DFT results

Crystal, Symmetry, System, Theory, Result
Ni2Ir2Pt, "I4/mmm, #139", "wavelength: 633, thickness: 10", DFT (PBEsol), smallest principal value of ħω_p 5.04 eV; ratio of the second-largest to the largest principal plasma energy 1; R(633 nm) 78 %; localized surface plasmon resonance quality factor −ε1/ε2 at 633 nm 0.99; L* colour parameter 90; a* value 0.00
In3O2, "P-3m1, #164", "wavelength: 633, thickness: 10", DFT (PBEsol), smallest principal value of ħω_p 2.62 eV; ratio of the second-largest to the largest principal plasma energy 1; transparency bandwidth above the lowest plasmon energy 0.00 eV; R(633 nm) 76 %; localized surface plasmon resonance quality factor −ε1/ε2 at 633 nm 2.04; L* colour parameter 86
Sr3Bi2Br2, "P4/nmm, #129", -, r²SCAN+rVV10, smallest principal value of ħω_p 0.10 eV; ratio of the second-largest to the largest principal plasma energy 1; planar-surface αs 60 %; visible light transmittance of a film 200 nm thick 1 %; localized surface plasmon resonance quality factor −ε1/ε2 at 555 nm 0.00; R(555 nm) 23 %
Ba5Tl3, "P63/mcm, #193", "wavelength: 555, thickness: 10", DFT (PBEsol), smallest principal value of ħω_p 1.81 eV; ratio of the second-largest to the largest principal plasma energy 0.74; R(555 nm) 59 %; localized surface plasmon resonance quality factor −ε1/ε2 at 555 nm 0.66; L* colour parameter 80; a* value -2
YSnSe3, Imm2, -, r2SCAN meta-GGA, smallest principal value of ħω_p 1.02 eV; ratio of the second-largest to the largest principal plasma energy 0.56; planar-surface αs 69 %; visible light transmittance of a film 200 nm thick 2 %; localized surface plasmon resonance quality factor −ε1/ε2 at 555 nm 0.00; R(555 nm) 30 %
BSb3N, "P321, #150", "wavelength: 633, thickness: 10", r2SCAN meta-GGA, smallest principal value of ħω_p 0.02 eV; ratio of the second-largest to the largest principal plasma energy 1; R(633 nm) 77 %; localized surface plasmon resonance quality factor −ε1/ε2 at 633 nm 1.09; L* colour parameter 89; a* value -1
Ba4SrO4, I4/m, -, r2SCAN meta-GGA, smallest principal value of ħω_p 1.70 eV; ratio of the second-largest to the largest principal plasma energy 0.62; planar-surface αs 80 %; visible light transmittance of a film 200 nm thick 10 %; localized surface plasmon resonance quality factor −ε1/ε2 at 555 nm 0.00; R(555 nm) 15 %
YB2C2, "P4/mbm, #127", -, r2SCAN meta-GGA, smallest principal value of ħω_p 5.19 eV; ratio of the second-largest to the largest principal plasma energy 1; planar-surface αs 48 %; visible light transmittance of a film 10 nm thick 65 %; localized surface plasmon resonance quality factor −ε1/ε2 at 633 nm 0.03; R(633 nm) 43 %
La2AlI3, P-3m1, "wavelength: 555, thickness: 200", DFT (PBEsol), smallest principal value of ħω_p 0.10 eV; ratio of the second-largest to the largest principal plasma energy 1; R(555 nm) 15 %; localized surface plasmon resonance quality factor −ε1/ε2 at 555 nm 0.00; L* colour parameter 48; a* value 9
half-Heusler MgCuSn, -, "wavelength: 800, thickness: 10", DFT (PBEsol), smallest principal value of ħω_p 7.04 eV; ratio of the second-largest to the largest principal plasma energy 1; transparency bandwidth above the lowest plasmon energy 0.00 eV; R(800 nm) 85 %; localized surface plasmon resonance quality factor −ε1/ε2 at 800 nm 3.20; L* colour parameter 68
Mg4Cu3ZnGe4, P-43m, -, r²SCAN+rVV10, smallest principal value of ħω_p 6.12 eV; ratio of the second-largest to the largest principal plasma energy 1; planar-surface αs 38 %
CsCu3Se3, "Pm-3n, #223", -, r2SCAN meta-GGA, smallest principal value of ħω_p 2.71 eV; ratio of the second-largest to the largest principal plasma energy 1; planar-surface αs 61 %; visible light transmittance of a film 200 nm thick 16 %; localized surface plasmon resonance quality factor −ε1/ε2 at 555 nm 0.00; R(555 nm) 6 %
BiPd3Te2, P63/mmc, "wavelength: 1000, thickness: 10", r2SCAN meta-GGA, smallest principal value of ħω_p 5.01 eV; ratio of the second-largest to the largest principal plasma energy 1; R(1000 nm) 82 %; localized surface plasmon resonance quality factor −ε1/ε2 at 1000 nm 1.31; L* colour parameter 84; a* value 2
Mo4O9F3, "R3, #146", "wavelength: 555, thickness: 200", r2SCAN meta-GGA, smallest principal value of ħω_p 3.90 eV; ratio of the second-largest to the largest principal plasma energy 0.92; R(555 nm) 9 %; localized surface plasmon resonance quality factor −ε1/ε2 at 555 nm 0.00; L* colour parameter 42; a* value 28
Hf4C3, "C2/m, #12", "wavelength: 3000, thickness: 10", r2SCAN meta-GGA, smallest principal value of ħω_p 2.71 eV; ratio of the second-largest to the largest principal plasma energy 0.80; R(3000 nm) 83 %; localized surface plasmon resonance quality factor −ε1/ε2 at 3000 nm 1.39; L* colour parameter 71; a* value 1
Li2Cu4GeSi, "P4/mmm, #123", -, r2SCAN meta-GGA, smallest principal value of ħω_p 7.15 eV; ratio of the second-largest to the largest principal plasma energy 1; planar-surface αs 29 %; visible light transmittance of a film 10 nm thick 72 %; localized surface plasmon resonance quality factor −ε1/ε2 at 633 nm 2.42; R(633 nm) 72 %